Calculated properties

Compound	Symmetry	Case	Functional	Remark	γ_surf [J/m^2]
(001)-oriented SrAu3In3 surface	Pmmn	-	DFT-r2SCAN	-	0.8
(111)-oriented TiTa3B4 surface	Pmm2	-	DFT-r2SCAN	-	3.4
(40-1)-oriented Tl2PbZrS4 surface	C2/c	-	DFT-r2SCAN	-	0.3
(011)-oriented Y3Ge5 surface	Fdd2	-	DFT-r2SCAN	-	0.9
(100)-oriented Zn2BeO3 surface	Cmc21	-	r2SCAN+rVV10	-	1.5
(22-1)-oriented Hg2ZnSe3 surface	Cc	-	r2SCAN+rVV10	-	0.4
Ba3In	P63/m	(11-20) surface	DFT-r2SCAN	-	0.4
(122)-oriented Cu6Zn2Ge surface	P-1	-	DFT-PBEsol	-	1.3
(001)-oriented BaLaMgRuO6 surface	I-4	-	DFT-r2SCAN	may be polar	1.3
sylvanite (AgAuTe4)	-	(11-1) facet	r2SCAN+rVV10	-	0.5
(011)-oriented orthorhombic AIS surface	-	-	DFT-r2SCAN	-	0.5
(331)-oriented Mn3Ru surface	Fm-3m	-	DFT-r2SCAN	-	2.0
(101)-oriented RbNa2NbO4 surface	P21/m	-	DFT-r2SCAN	perhaps lowered by a distortion	0.4
(211)-oriented Li2(OH)I surface	Pnma	-	r2SCAN+rVV10	-	0.3
(110)-oriented Cs3IO5 surface	Cmcm	-	DFT-r2SCAN	-	0.3
Cu2BeSiTe4	I-42m	(112) surface	r2SCAN+rVV10	may be polar	0.6
Zn3Al2S6	R3	(10-10) surface	DFT-r2SCAN	-	0.7
(110)-oriented YMg2In3 surface	Pmmm	-	DFT-r2SCAN	-	0.6
Sc3ZrO	P4/mmm	(111) surface	DFT-r2SCAN	-	1.3
CuInTeS	Cc	(110) surface	DFT-r2SCAN	-	0.4
(130)-oriented Zr4CuO2 surface	Cmcm	-	DFT-r2SCAN	-	1.6
(11-26)-oriented ordered Mg0.8Hg0.2S surface	R3m	-	r2SCAN+rVV10	perhaps lowered by a distortion	0.9
(211)-oriented Ga2TeS2 surface	I41md	-	DFT-r2SCAN	may be polar	0.6
W3CoB3	Cmcm	(010) surface, no spin	DFT-r2SCAN	-	3.5
(10-12)-oriented CdTi3N2 surface	P63/mmc	-	DFT-r2SCAN	-	1.9
(20-21)-oriented LaAuCd surface	P-62m	-	DFT-PBEsol	-	1.0
(101)-oriented ZnSiAsP surface	I212121	-	DFT-r2SCAN	-	0.9
(111)-oriented PdCd6 surface	Cmcm	-	DFT-r2SCAN	-	0.7
(001)-oriented lithium aluminum diselenide surface	Pna21	-	DFT-r2SCAN	perhaps lowered by a distortion	0.6
(001)-oriented Zr2MoIn surface	P4/mmm	-	DFT-r2SCAN	-	1.5
(011)-oriented La2IrO6 surface	P21/c	-	DFT-r2SCAN	-	0.7
(130)-oriented Hf4N5 surface	I4/m	-	DFT-r2SCAN	-	1.4